First-principles data

With GGA-PBEsol, we obtain for Ca2 Mn1 N2 (#12) (remark: not the ground state) an average distance d<sub>avg</sub> from Mn to the 3 nearest atoms of 1.806 Å.